Calculated properties

* Y3Sc2InN6, thin (010)-oriented layer, film thickness ca. 7 Å, Miller indices {110} in the underlying tetragonal lattice, La substitution at the outermost Y positions: HSE06 ionization potential (IP) 2.56 eV
* (100) monoclinic Sc5InN6 surface [C2/m], 9.5 Å thick: PBEsol ionization potential (IP) 3.55 eV